{"compound": "YSc3Ru6Ni2", "space_group": "R3m", "method": "MACE-MPA-0 (machine-learned potential)", "transverse speed of sound in a polycrystal [km/s]": 2.490, "elastic Debye temperature [K]": 329.2}
{"compound": "Co2PtNi9", "space_group": "P-3m1", "method": "MACE-MPA-0 (machine-learned potential)", "transverse speed of sound in a polycrystal [km/s]": 3.139, "elastic Debye temperature [K]": 463.7}
{"compound": "Ga12Sn3Sb6Te2S", "space_group": "Fmm2", "method": "MACE-MPA-0+D3(BJ) (machine-learned potential)", "transverse speed of sound in a polycrystal [km/s]": 1.867, "elastic Debye temperature [K]": 204.6}
{"compound": "BaAgHgGa3", "space_group": "P63/mmc", "method": "hybrid DFT (HSE06)", "transverse speed of sound in a polycrystal [km/s]": 1.811, "elastic Debye temperature [K]": 211.5}
{"compound": "zirconium titanium cobalt germanide (ZrTi3Co4Ge4)", "space_group": "Cm", "method": "PET-OMat-S (machine-learned potential)", "transverse speed of sound in a polycrystal [km/s]": 2.853, "elastic Debye temperature [K]": 388.6}
{"compound": "FeCo5Pd2 intermetallic", "space_group": "P3m1", "method": "DFT-PBEsol", "transverse speed of sound in a polycrystal [km/s]": 2.477, "elastic Debye temperature [K]": 366.2}
{"compound": "Sn4BiAsP", "space_group": "P21/m", "method": "MACE-MPA-0 (machine-learned potential)", "remark": "doubtful: it relaxed to a cell whose proportions differ from the given one's by over 8%", "transverse speed of sound in a polycrystal [km/s]": 1.480, "elastic Debye temperature [K]": 165.1}
{"compound": "Pt4Ni3Pd3Cu2 intermetallic", "space_group": "I4/mmm", "method": "EAM (force field)", "transverse speed of sound in a polycrystal [km/s]": 1.929, "elastic Debye temperature [K]": 272.8}
{"compound": "Sr2CuAu3Sn4 intermetallic", "space_group": "P1", "method": "SevenNet-0 (machine-learned potential)", "transverse speed of sound in a polycrystal [km/s]": 1.149, "elastic Debye temperature [K]": 131.8}
{"compound": "NaLi3S4", "space_group": "C222", "method": "DFT-PBEsol", "transverse speed of sound in a polycrystal [km/s]": 2.150, "elastic Debye temperature [K]": 256.9}
{"compound": "manganese iron boride (Mn7FeB8)", "space_group": "Cm", "method": "PET-OMat-S (machine-learned potential)", "transverse speed of sound in a polycrystal [km/s]": 5.076, "elastic Debye temperature [K]": 824.2}
{"compound": "Cs2HfBr4ClI", "space_group": "I4mm", "method": "DFT-PBEsol", "transverse speed of sound in a polycrystal [km/s]": 1.114, "elastic Debye temperature [K]": 111.7}
{"compound": "Ta5WAu2 intermetallic", "space_group": "P-4m2", "method": "PET-OMAD-S (machine-learned potential)", "transverse speed of sound in a polycrystal [km/s]": 1.821, "elastic Debye temperature [K]": 237.4}
{"compound": "lanthanum aluminum silicide (La2AlSi)", "space_group": "Amm2", "method": "DFT-PBEsol", "transverse speed of sound in a polycrystal [km/s]": 2.115, "elastic Debye temperature [K]": 236.9}
{"compound": "Fe12Co3Ni intermetallic", "space_group": "Pm-3m", "method": "DFT-PBEsol", "transverse speed of sound in a polycrystal [km/s]": 3.484, "elastic Debye temperature [K]": 520.1}
{"compound": "barium strontium indium phosphide (BaSr3In4P4)", "space_group": "I4mm", "method": "PET-MAD-S 1.6 (machine-learned potential)", "transverse speed of sound in a polycrystal [km/s]": 2.190, "elastic Debye temperature [K]": 232.4}